Computed values

| Crystal | Theory | Remark | Reaction energy with each species adsorbed separately [eV] |
|---|---|---|---|
| *CH₃CH(CH₃)O → *CH₃C(CH₃)O + *H over Ru(0001) | r2SCAN+rVV10//rev-vdW-DF2 | not checked against measurements | 0.09 |